DFT results

monoclinic Li2Ca2GaAlN4 (P2_1) / r2SCAN+rVV10 / density ρ 3.58 g/cm³ / signed distance to the hull of all other phases (positive above) -1 meV atom⁻¹ / energy of cohesion 4.46 eV atom⁻¹